{"compound": "the reaction HCOOH* → HCOO* + H* on Ir(211) precovered with 1.6 (EtCp) per nm²", "system": "1.82 nm² cell", "method": "harmonic transition-state theory on r2SCAN+rVV10//rev-vdW-DF2", "remark": "the same calculation in rev-vdW-DF2 missed its lab check on clean surfaces' barriers; any barrier to entering the layer is left out", "log10 of the reaction probability per collision from the gas (300 °C, if the layer doesn't block it)": 0.0}
{"compound": "the reaction HCHO* → HCO* + H* on Rh(111) precovered with 9.9 CO per nm²", "system": "1.01 nm² cell", "method": "harmonic transition-state theory on RPBE//rev-vdW-DF2", "remark": "the barrier may be too high, as the path starts above the reactants' lowest state; any barrier to entering the layer is left out", "log10 of the reaction probability per collision from the gas (300 °C, if the layer doesn't block it)": -12.9}
{"compound": "the reaction Ru(C6H6)(chd)* → Ru(cyclo[CCHCHCHCHCH])(chd)* + H* on Ru(10-15) precovered with 5.9 NH per nm²", "system": "1.69 nm² cell, chd: 1,3-cyclohexadiene", "method": "harmonic transition-state theory on RPBE//rev-vdW-DF2", "remark": "the layer rearranges into a higher form than its reference, and a lower one may exist; the search may have missed a lower arrangement of the layer; may be too fast, as any rise to the separated fragments isn't counted", "log10 of the reaction probability per collision from the gas (300 °C, if the layer doesn't block it)": -17.9}
{"compound": "dissociation step CO(a) → C(a) + O(a) on Mo(110) with a pre-existing adlayer of 6.2 Br atoms per nm²", "system": "1.12 nm² surface supercell", "method": "harmonic transition-state theory on r2SCAN+rVV10//rev-vdW-DF2", "remark": "the same calculation in rev-vdW-DF2 missed its lab check on clean surfaces' barriers; the barrier may be too high, as the path starts above the reactants' lowest state; any barrier to entering the layer is left out", "log10 of the reaction probability per collision from the gas (300 °C, if the layer doesn't block it)": 0.0}